Computed values

CuSiSO2 (space group Pmc21); r2SCAN+D3(BJ) (remark: doubtful: the k-mesh, or the interpolation on it, may be too coarse); highest spin magnetic moment among all atomic sites 0.273 μ_B
LaInSe2 (space group Amm2); PET-OMAD-S (machine-learned potential); isotropic shear modulus μ (Hill approximation) 25.10 GPa; isotropic Young's modulus in the Voigt–Reuss–Hill (VRH) scheme 65.04 GPa; Poisson's ratio ν_H in the Hill approximation 0.295; longitudinal sound velocity v_l (polycrystalline) 3.614 km s⁻¹; S-wave velocity of the polycrystalline material 1.947 km s⁻¹; θ_D^el 219.0 K
Ba3CaAg4Sn4 (space group C2, No. 5); MACE-MPA-0 (machine-learned potential); bulk modulus 33 GPa
ScAlN2 (space group Pmm2); HSE06; theoretical energy band gap 2.0 eV
Mn2FeGe (space group F-43m); LDA (remark: doubtful); average DOS within approximately ±0.2 eV of the Fermi level 0.516 states/eV per atom; Fermi-surface average of v_F 1.635 10⁵ m/s; electron spin polarization in an energy window around E_F 77.15 %; highest spin magnetic moment among all atomic sites 2.595 μ_B
Lu2PtAl (space group Amm2); PBEsol; average volume per atom 22 A^3/atom
Ru2Al7 (space group P-31m, No. 162); AM05; average volume per atom 15 A^3/atom
V3Ru2Ir (space group C2/m, No. 12); HSE06; lowest Γ-point phonon frequency excluding acoustic modes (imaginary reported as negative) -53.13 cm-1
ScBiO3 (space group Cc, No. 9), +1.5% biaxial strain in the (100) plane; PBEsol; theoretical energy band gap 2.7 eV
MnMoN2 (space group P63/mmc, No. 194); AM05 (remark: not the ground state); net magnetization 0.8 μ_B/atom
Ti4Bi2Sb5As (space group Amm2); BEEF-vdW; average DOS within approximately ±0.4 eV of the Fermi level 0.505 states/eV per atom; excess enthalpy over a mechanical mixture of Fmm2 Ti2BiSb3 and Fmm2 Ti2BiAs3 8.623 meV per atom
VCoGe (space group P63/mmc, No. 194), -2.4% biaxial strain in the (0001) plane, other dimensions held; HSE06 (remark: doubtful: the average over energy may be far from the value at the Fermi level itself, and can even change the other way); average DOS within approximately ±0.2 eV of the Fermi level 0.696 states/eV per atom
Cu2CdSiS2Se2 (space group C2, No. 5); HSE06; theoretical energy band gap 1.9 eV
LaSH (space group P-6m2); LDA; hole effective mass (harmonic mean over directions) 0.398 mₑ; isotropic shear modulus μ (Hill approximation) 56.86 GPa; isotropic Young's modulus in the Voigt–Reuss–Hill (VRH) scheme 141.4 GPa; C11 179.0 GPa; C12 65.93 GPa
Ga3AlP3Sb (space group R3m); GFN1-xTB (tight binding) (remark: without LO-TO splitting); highest phonon wavenumber at q = 0 (without LO–TO splitting) 381 cm-1
Mg4SSeTe2 (space group R3m); PBEsol; theoretical energy band gap 1.5 eV
AlB2-type VB2, +3% shear strain between [0001] and [1-100]; TPSS; average DOS within approximately ±0.2 eV of the Fermi level 0.404 states/eV per atom; Fermi-surface average of v_F 4.960 10⁵ m/s
KCuS (space group Pnma, No. 62); PET-OMAD-S (machine-learned potential) (remark: without LO-TO splitting); highest phonon wavenumber at q = 0 (without LO–TO splitting) 421 cm-1
SnHfSi2O7 (space group C2, No. 5); HSE06; theoretical direct band gap 4.178 eV
In5As2Sb3 (space group Imm2); r2SCAN; average volume per atom 32 A^3/atom
Cs2VMnF6 (space group Fm-3m); LAK; average volume per atom 16 A^3/atom
CsScS2 (space group P63/mmc, No. 194), -3% uniaxial strain along [1-100]; HISS; theoretical direct band gap 3.875 eV; energy relative to the unstrained structure 6.023 meV per atom; uniaxial stress (tension positive) -2.511 GPa
stannite Cu2CdGeSe4 (space group I-42m, No. 121); r2SCAN; calculated density 5.645 g cm⁻³; average nearest-neighbor distance ⟨d_NN⟩ 2.440 angstrom; unit-cell parameter a 5.774 angstrom; c-axis lattice parameter 11.08 angstrom; average distance from the Ge site to its 4 nearest neighbors 2.407 angstrom [measured: density 5.45 g/cm³ (α, stannite type), a = 5.748, c = 11.053 Å (α, stannite type)]
HfZrPtS6 (space group P3m1, No. 156); HSE06; theoretical energy band gap 1.3 eV